Within PBEsol+D3(BJ), a 2D form of Al6TeS2Se3 (remark: doubtful: it includes the strain energy of another functional's geometry) is found to have a mixing energy relative to isostructural Al2TeSe and Al2SSe sheets of -14.91 meV atom⁻¹.